HSE06 predicts that cobalt silver telluride (CoAgTe4) [#10] (at 1 GPa) has a cell volume per atom of 25.1 Å³/atom.

PET-OMAD-S (machine-learned potential) predicts that the Ti-Au compound TiAu4 [#87] (+1.6% biaxial strain in the (110) plane) has a softest optical mode frequency at q = 0 (negative if unstable) of 70.24 1/cm.

PBE0-1/3 predicts that calcium magnesium telluride (Ca2MgTe3) [#164] has a theoretical energy gap of 3.58 eV.

GFN1-xTB (tight binding) gives CdPb4Se4Te [#87] a softest optical mode frequency at q = 0 (negative if unstable) of 34.31 1/cm.

PET-MAD-S 1.6 (machine-learned potential) gives MgHg3S2Te2 [R3m] a cell volume per atom of 30.2 Å³/atom.

MACE-MPA-0 (machine-learned potential) predicts that calcium germanide (CaGe) [#63] (+3% biaxial strain in the (001) plane) has a softest optical mode frequency at q = 0 (negative if unstable) of 70.20 1/cm.

MACE-MPA-0 (machine-learned potential) predicts that barium strontium niobium oxide (Ba3SrNb2O9) [#164] (+1% uniaxial strain along [11-20]) has a total energy per atom referenced to zero strain of 0.669 meV/atom and a longitudinal stress in uniaxial tension (+) or compression (−) of 1.298 GPa.

HSE06 gives strontium barium copper arsenide (SrBaCu2As2) [#164] (remark: doubtful) a theoretical energy gap of 0.42 eV.